Task: estimate the HSE06 on r²SCAN geometries result for an O atom (bonded to 3 In and 1 Zn; 3.61 Å from the defect) at interstitial H (charge +1; as a hydroxyl; nearest metals Zn at 2.5 Å, In at 2.7 Å, In at 2.7 Å, In at 2.7 Å and Zn at 2.9 Å) in amorphous 2:1:3 indium-gallium-zinc oxide (remark: such values missed their lab check; a learned potential made the glass; includes a lasting rearrangement of the glass).
Answer: C_Q(¹⁷O) -3.42 MHz